Simulation summary

1. BaI2O6 (space group R3, no. 146): PBE density 3.93 g/cm³, energy above competing phases 70 meV/atom, cohesive energy 3.56 eV/atom [lab value: BaI2O6 (C2/c): density 5.23 g/cm³ (293 K)]
2. PtK2I6 (space group P4/mnc, no. 128): r²SCAN+rVV10 density 5.16 g/cm³, energy above competing phases -31 meV/atom, cohesive energy 2.73 eV/atom [lab value: PtK2I6 (Fm-3m): density 4.96 g/cm³ (298 K)]